First-principles data

Crystal	Space group	Method	Remark	Result
Ba3WO6	R-3	PBEsol	-	ε∞ (isotropic average) 4.191; mean long-wavelength refractive index 2.047; Δn (ne − no) -0.050
triclinic RbSeS2	P1	r2SCAN	doubtful: it relaxed to a cell whose proportions differ from the given one's by over 8%	ε∞ (isotropic average) 5.305; mean long-wavelength refractive index 2.303
monoclinic ordered In0.5Ga0.5P	Cm	r2SCAN	-	ε∞ (isotropic average) 9.657; mean long-wavelength refractive index 3.108
cubic Ca4PoTe3	Pm-3m	PBEsol	-	ε∞ (isotropic average) 7.121; mean long-wavelength refractive index 2.668; Δn (ne − no) 0.000
In3GaAl4As8	Pm	PBEsol	doubtful	ε∞ (isotropic average) 11.85; mean long-wavelength refractive index 3.443
monoclinic CdHgZn2S3Se	Cm	PBEsol	doubtful	ε∞ (isotropic average) 7.455; mean long-wavelength refractive index 2.730
monoclinic YLuGe2O7	C2	PBEsol	-	ε∞ (isotropic average) 3.580; mean long-wavelength refractive index 1.892
monoclinic Rb2NaLiCu2As2	Pm	PBEsol	doubtful	ε∞ (isotropic average) 9.263; mean long-wavelength refractive index 3.044